rev-vdW-DF2 gives the decomposition of surface-bound CH3C(CH)(CH3)NH2 to surface-bound CH3C(C)(CH3)NH2 and hydrogen adatom on Ru(0001) a C-H bond length in the transition state (breaking bond) of 1.58 Å, an absolute value of the transition-state imaginary frequency, frozen slab of 762 cm⁻¹, a net Bader charge of the adsorbate at the transition state of -0.39 e and a ΔZPE‡ (forward) of -0.11 eV.
rev-vdW-DF2 gives the step in which adsorbed CH2CH and adsorbed O react to give adsorbed C2H2 and adsorbed OH on Ir(111) a C-H bond length in the transition state (breaking bond) of 1.30 Å, a transition-state H–O distance for the bond being formed of 1.33 Å, an absolute value of the transition-state imaginary frequency, frozen slab of 1220 cm⁻¹, a net Bader charge of the adsorbate at the transition state of -0.76 e and a ΔZPE‡ (forward) of -0.15 eV.
rev-vdW-DF2 predicts that the decomposition of surface-bound CH3C(O)2CHC(C)O to surface-bound CH3C(O)2CC(C)O and hydrogen adatom on Mo(110) has a C-H bond length in the transition state (breaking bond) of 1.60 Å, an absolute value of the transition-state imaginary frequency, frozen slab of 1197 cm⁻¹, a net Bader charge of the adsorbate at the transition state of -3.10 e and a ΔZPE‡ (forward) of -0.19 eV.
rev-vdW-DF2 predicts that the reaction cyclo[C(CH)CHCHCHCH]* + O* → cyclo[C(C)CHCHCHCH]* + OH* on Rh(211) has a C-H bond length in the transition state (breaking bond) of 1.38 Å, a transition-state H–O distance for the bond being formed of 1.26 Å, an absolute value of the transition-state imaginary frequency, frozen slab of 1514 cm⁻¹, a net Bader charge of the adsorbate at the transition state of -0.97 e and a ΔZPE‡ (forward) of -0.13 eV.